According to r²SCAN on r²SCAN+rVV10 geometries, a surface In atom (bonded to 5 O, and to Cl of the adsorbate; 1.3 Å below the adsorbate-free surface's top heavy atom) beside reacted HfCl4 (split into Cl3Hf (on In and O) and Cl (on In)) on hydroxylated (111) surface of bixbyite-type In₂O₃ with a bridging OH coverage of 3.4 nm⁻² (areal coverage of 0.56 per square nanometer) (remark: other products may be lower) has a Bader charge of In (ground state) of 1.87 e and a Bader charge of In (with the core hole, counting its charge) of 2.29 e.